First-principles data

Task: estimate the HSEsol result for Li6InSn8Br24 in C2.
Answer: computed direct gap Eg^dir 2.38 eV, computed Eg (with SOC) 2.35 eV, ρ_calc 4.07 g/cc and energy relative to competing phases 50 meV atom⁻¹

Q: What does r²SCAN+rVV10 give for Ba2La2As3 in R-3m (remark: the magnetic order is undecided)?
A: The largest atom-resolved magnetic moment is 0.05 Bohr magnetons, the magnetization is 0.04 T and the absolute DOS spin polarization at EF is 20 %.

Task: estimate the r2SCAN result for Ba8Sr8Ca7GdMo8O47N in P1.
Answer: ΔEf -2.90 eV per atom

Q: What does r²SCAN+U give for Fe4As2O9 in P321?
A: The ρ_calc is 4.43 g/cc and the energy relative to competing phases is 32 meV atom⁻¹.

Task: estimate the r2SCAN result for CuZr2N3 in R-3m (elements: metals).
Answer: minimum site-exchange energy of two unlike atoms 2.95 eV

Task: estimate the r2SCAN result for AgV4S8 in Cm.
Answer: atomic volume 19.2 Å^3/atom

Q: What does r2SCAN give for CuAl in Pm-3m?
A: The ΔEf is -0.17 eV per atom.
Experimentally, CuAl (C2/m) has a formation enthalpy of -9.8 kcal/mol, or -0.212 eV/atom (298 K).

Task: estimate the r2SCAN result for NaFe10Co12Bi2 in P4/mmm (remark: the magnetic order is undecided).
Answer: largest atom-resolved magnetic moment 3.09 Bohr magnetons, magnetization 1.70 T, absolute DOS spin polarization at EF 15 % and energy gain of the FM state over the most stable alternative spin configuration 2 meV per magnetic atom

Q: What does r²SCAN+rVV10 give for HgZn4BeTe6 in P-421m?
A: The shear modulus G is 25 GPa and the elastic modulus (E) is 64 GPa.

Q: What does r2SCAN give for C14 zirconium dialuminide?
A: The bulk modulus B is 122 GPa.

Task: estimate the r2SCAN result for Ti12GeW2O32 in C2.
Answer: electronic dielectric permittivity εel (r2SCAN meta-GGA) 6.27

Task: estimate the r2SCAN result for Nb2C in Fd-3m.
Answer: ρ_calc 7.73 g/cc, cohesive energy 7.29 eV per atom and D(EF) 0.968 per eV per atom
Measurements on Nb2C (hexagonal) find a density of 7.8 g/cm³ (298 K). Measurements on Nb2C (hexagonal, P63/mmc) find a cohesive energy of 8.1 eV per atom (atomization energy from thermochemical data at 298 K).